Calculated properties

## 5-layer stack of WSe2 in AbA BcB CbC BaB AbA stacking, bottom-up stacking notation, uppercase anions
rev-vdW-DF2 with spin-orbit coupling results
remark: not checked against measurements
vacuum-aligned CBM at fractional position 0.56 along Γ→K (top-side vacuum reference): -4.131 eV
layer-projected weight of the conduction band minimum (CBM) on layer 1 from the bottom: 20 %
layer-projected weight of the conduction band minimum (CBM) on layer 2 from the bottom: 31 %
layer-projected weight of the conduction band minimum (CBM) on layer 3 from the bottom: 31 %
layer-projected weight of the conduction band minimum (CBM) on layer 4 from the bottom: 15 %
layer-projected weight of the conduction band minimum (CBM) on layer 5 from the bottom: 4 %

## crystalline silicon (Fd-3m) with 9.2×10²⁰ cm⁻³ of boron impurities occupying 1.85% of the lattice sites, periodic dopants in charge state q = 0, undoped lattice parameters from r2SCAN, w/o SOC
TASK on r2SCAN geometries results
remark: not checked against measurements
hole Fermi energy measured down from the top of the valence band: 0.322 eV
εc − εF: 1.327 eV

## clean TiN(100), tricarbonyl(2,3-dimethylbutadiene)ruthenium adsorbed on a full inhibitor layer of acetylacetone (enol) (bound by Hacac → C5H7O2* + ½ H2; 3.4 per nm²), 1.78 nm² surface unit cell
r2SCAN+rVV10 results
remark: its electronic state is in doubt
shortest distance from the molecule's O to an inhibitor's H: 2.58 Å
Δz of the precursor's Ru from the undisturbed layer's top heavy atom, positive above it: 3.7 Å
net Bader charge of the adsorbed molecule: -0.01 e

## aqueous cleavage of the Ti-N bond of Ti(NH2)3-NHTi(NH2)3 (a cluster model of a nitrogen-rich nitride of Ti) by acid hydrolysis with H3O⁺, reactants plus 3 explicit H2O, etchant conc. 1 M, hydrolysis route
ωB97M-V/SMD//B3LYP-D4 results
remark: this method missed its lab check; the change with temperature is unreliable; the metal has fewer neighbors than in many solids, so may react far more easily than its film; the metal may hold too few waters; ωB97M-V's barriers on metals are below measured ones; forms with a further bridge, which can be much lower, were left out
Gibbs energy of activation at 80 °C taken as the largest increase from the reactants or any preceding minimum: 50.7 kJ mol⁻¹
log10 of the pseudo-first-order Eyring rate constant per bond in s⁻¹ at 80 °C and 1 mol/L etchant: 5.4
Gibbs energy of activation at 160 °C taken as the largest increase from the reactants or any preceding minimum: 51.2 kJ mol⁻¹
log10 of the pseudo-first-order Eyring rate constant per bond in s⁻¹ at 160 °C and 1 mol/L etchant: 6.8